Calculated properties

* Cd$_{2}$Cu$_{3}$Si [No. 194]: r²SCAN density 8.402 g/cm³, mean distance to the nearest neighbour 2.584 Å, lattice constant a 5.084 Å, lattice constant c 7.834 Å, mean distance from Cd to its 16 nearest neighbours 2.957 Å
* CdHg$_{2}$Se$_{3}$ [No. 36]: r²SCAN density 7.049 g/cm³, mean distance to the nearest neighbour 2.666 Å, lattice constant a 13.09 Å, lattice constant b 7.561 Å, lattice constant c 7.145 Å, mean distance from Cd to its 4 nearest neighbours 2.661 Å
* Ba$_{4}$Mo$_{2}$S$_{7}$O [No. 12]: r²SCAN density 4.895 g/cm³, mean distance to the nearest neighbour 2.566 Å, lattice constant a 6.448 Å, lattice constant b 16.08 Å, lattice constant c 6.444 Å, β of the conventional cell 94.48 °
* PdCoNiSn$_{4}$ [No. 1]: r²SCAN density 8.911 g/cm³, mean distance to the nearest neighbour 2.645 Å, mean distance from Ni to its 10 nearest neighbours 2.683 Å, mean distance from Co to its 10 nearest neighbours 2.680 Å
* TiWRu$_{3}$Co$_{2}$Ni [No. 24]: r²SCAN density 11.57 g/cm³, mean distance to the nearest neighbour 2.566 Å, lattice constant a 5.250 Å, lattice constant b 5.251 Å, lattice constant c 14.81 Å, mean distance from Co to its 12 nearest neighbours 2.604 Å
* Ba$_{2}$LuScAu$_{2}$Te$_{6}$ [No. 12]: GGA-PBEsol density 7.752 g/cm³, mean distance to the nearest neighbour 2.897 Å, lattice constant a 14.65 Å, lattice constant b 4.354 Å, lattice constant c 11.11 Å, β of the conventional cell 90.79 °
* V$_{2}$Co$_{2}$SiGe [No. 115]: GGA-PBEsol density 6.745 g/cm³, mean distance to the nearest neighbour 2.334 Å, mean distance from Si to its 4 nearest neighbours 2.322 Å, mean distance from Ge to its 4 nearest neighbours 2.358 Å
* SnV$_{2}$S$_{6}$ [No. 12]: r2SCAN+D3(BJ) density 3.875 g/cm³, mean distance to the nearest neighbour 2.383 Å, lattice constant a 11.78 Å, lattice constant b 3.390 Å, lattice constant c 9.892 Å, β of the conventional cell 116.4 °
* Pd$_{4}$Ni$_{2}$Pt$_{3}$ [No. 42]: GGA-PBEsol density 14.99 g/cm³, mean distance to the nearest neighbour 2.632 Å, lattice constant a 3.823 Å, lattice constant b 11.37 Å, lattice constant c 11.51 Å, mean distance from Ni to its 12 nearest neighbours 2.665 Å
* MoCu$_{5}$ [No. 155]: GGA-PBEsol density 9.401 g/cm³, mean distance to the nearest neighbour 2.543 Å, lattice constant a 4.451 Å, lattice constant c 12.78 Å, mean distance from Cu to its 12 nearest neighbours 2.582 Å
* CoIrPt2Si2 [P-4m2]: r²SCAN density 14.05 g/cm³, mean distance to the nearest neighbour 2.327 Å, mean distance from Co to its 12 nearest neighbours 2.631 Å, mean distance from Ir to its 12 nearest neighbours 2.631 Å
* MgCr5Te3Se5 [Cm]: r²SCAN density 5.599 g/cm³, mean distance to the nearest neighbour 2.587 Å, lattice constant a 12.42 Å, lattice constant b 8.354 Å, lattice constant c 7.761 Å, β of the conventional cell 128.6 °
* Cu2Ag2Al3 [P1]: r²SCAN density 6.870 g/cm³, mean distance to the nearest neighbour 2.609 Å, lattice constant a 4.717 Å, lattice constant b 4.761 Å, lattice constant c 4.809 Å, mean distance from Ag to its 12 nearest neighbours 2.781 Å
* Ca$_{9}$TeSe$_{2}$C$_{9}$ [No. 189]: r²SCAN density 3.041 g/cm³, mean distance to the nearest neighbour 2.116 Å, lattice constant a 7.131 Å, lattice constant c 9.353 Å, mean distance from Se to its 6 nearest neighbours 2.979 Å, mean distance from Te to its 6 nearest neighbours 3.090 Å
* Pd3Tl2S2 [R-3m]: r²SCAN density 9.291 g/cm³, mean distance to the nearest neighbour 2.506 Å, lattice constant a 5.883 Å, lattice constant c 14.17 Å, mean distance from S to its 3 nearest neighbours 2.338 Å
* Zn$_{4}$Si$_{3}$GeAs$_{8}$ [No. 5]: r²SCAN density 4.828 g/cm³, mean distance to the nearest neighbour 2.368 Å, lattice constant a 7.938 Å, lattice constant b 11.09 Å, lattice constant c 7.955 Å, β of the conventional cell 90.02 °
* LiAgHgSiSe$_{4}$ [No. 7]: GGA-PBEsol density 5.609 g/cm³, mean distance to the nearest neighbour 2.394 Å, lattice constant a 6.786 Å, lattice constant b 7.163 Å, lattice constant c 10.51 Å, β of the conventional cell 130.1 °
* Pb2HfNbO6 [#225]: GGA-PBEsol density 9.606 g/cm³, mean distance to the nearest neighbour 2.187 Å, lattice constant a 8.146 Å, mean distance from Pb to its 12 nearest neighbours 2.880 Å
* Ni$_{4}$CuAg$_{2}$ [No. 63]: r²SCAN density 9.677 g/cm³, mean distance to the nearest neighbour 2.485 Å, lattice constant a 3.685 Å, lattice constant b 25.75 Å, lattice constant c 3.719 Å, mean distance from Cu to its 12 nearest neighbours 2.677 Å
* Mn$_{3}$Fe$_{6}$Co$_{4}$Ni$_{2}$ [No. 2]: GGA-PBEsol (remark: doubtful) density 9.169 g/cm³, mean distance to the nearest neighbour 2.428 Å, lattice constant a 4.222 Å, lattice constant b 4.225 Å, lattice constant c 10.09 Å, mean distance from Co to its 12 nearest neighbours 2.447 Å
* Lu4Sc2Zn5Si [Cm]: r²SCAN density 7.991 g/cm³, mean distance to the nearest neighbour 2.895 Å, lattice constant a 14.52 Å, lattice constant b 4.814 Å, lattice constant c 6.808 Å, β of the conventional cell 90.06 °
* In$_{2}$AlGa$_{3}$P$_{4}$As$_{2}$ [No. 5]: HSE06 density 4.467 g/cm³, mean distance to the nearest neighbour 2.428 Å, lattice constant a 5.667 Å, lattice constant b 17.12 Å, lattice constant c 5.667 Å, β of the conventional cell 90.18 °
* ZrTi$_{2}$Ni$_{4}$Si$_{4}$ [No. 71]: r²SCAN density 6.115 g/cm³, mean distance to the nearest neighbour 2.394 Å, lattice constant a 3.719 Å, lattice constant b 6.370 Å, lattice constant c 12.24 Å, mean distance from Ti to its 6 nearest neighbours 2.675 Å
* Mn$_{10}$FeNiCo$_{8}$ [No. 139]: r²SCAN (remark: doubtful) density 8.110 g/cm³, mean distance to the nearest neighbour 2.466 Å, lattice constant a 4.034 Å, lattice constant c 28.57 Å, mean distance from Fe to its 8 nearest neighbours 2.501 Å, mean distance from Ni to its 8 nearest neighbours 2.501 Å
* NbMo2N3 [P6322]: r²SCAN density 8.828 g/cm³, mean distance to the nearest neighbour 2.189 Å, lattice constant a 4.985 Å, lattice constant c 5.714 Å, mean distance from Mo to its 6 nearest neighbours 2.190 Å, mean distance from Nb to its 6 nearest neighbours 2.193 Å
* SrCa$_{5}$HfO$_{8}$ [No. 71]: r²SCAN density 4.388 g/cm³, mean distance to the nearest neighbour 2.259 Å, lattice constant a 6.752 Å, lattice constant b 6.898 Å, lattice constant c 9.660 Å, mean distance from Sr to its 6 nearest neighbours 2.480 Å
* Sr2CuPd [Cm]: GGA-PBEsol density 4.632 g/cm³, mean distance to the nearest neighbour 2.827 Å, mean distance from Cu to its 3 nearest neighbours 2.507 Å, mean distance from Pd to its 3 nearest neighbours 2.507 Å
* Sr5Pb3O8 [Imm2]: r2SCAN+rVV10 density 7.106 g/cm³, mean distance to the nearest neighbour 2.446 Å, lattice constant a 7.441 Å, lattice constant b 10.26 Å, lattice constant c 7.275 Å, mean distance from Pb to its 4 nearest neighbours 2.467 Å
* Ni$_{5}$Pt$_{4}$ [No. 139]: GGA-PBEsol density 15.75 g/cm³, mean distance to the nearest neighbour 2.515 Å, lattice constant a 7.805 Å, lattice constant c 3.717 Å, mean distance from Ni to its 12 nearest neighbours 2.587 Å
* Sn$_{4}$SeS$_{3}$ [No. 1]: r2SCAN+rVV10 density 5.318 g/cm³, mean distance to the nearest neighbour 2.630 Å, lattice constant a 7.505 Å, lattice constant b 7.507 Å, lattice constant c 8.071 Å, mean distance from S to its 3 nearest neighbours 2.647 Å
* Au3In3S3TeSe2 [Cm]: GGA-PBEsol density 6.812 g/cm³, mean distance to the nearest neighbour 2.551 Å, lattice constant a 7.443 Å, lattice constant b 12.90 Å, lattice constant c 7.137 Å, β of the conventional cell 110.4 °
* Pd4Co3NiGe4 [I-42m]: r²SCAN density 9.758 g/cm³, mean distance to the nearest neighbour 2.391 Å, lattice constant a 5.070 Å, lattice constant c 12.60 Å, mean distance from Ni to its 8 nearest neighbours 2.439 Å, mean distance from Co to its 8 nearest neighbours 2.447 Å